{"formula": "ordered Ca2Si0.5Ge0.5O4", "sg": "Cmmm, No. 65", "xc": "WC", "remark": "doubtful: it includes the strain energy of another functional's geometry", "formation energy per atom [eV/atom]": -2.77}
{"formula": "HfK2Br5I", "sg": "I4mm, No. 107", "case": "in the Tl2HfBr5I lattice", "xc": "DFT-HSE06", "theoretical band gap Eg [eV]": 3.69}
{"formula": "rhombohedral TaBiBa2O6", "xc": "DFT-PBEsol", "unit-cell parameter a [Å]": 6.075, "lattice parameter c [Å]": 14.59, "crystallographic density Dx [g cm⁻³]": 8.126, "mean distance to the closest neighbouring atom [Å]": 2.165, "d_min(Ba–first shell) [Å]": 2.674, "longest Ba bond length in the first coordination shell [Å]": 2.674}
{"formula": "AlCo4Mn3", "sg": "Fmmm, No. 69", "xc": "DFT-PBEsol", "average volume per atom [A^3/atom]": 11.1}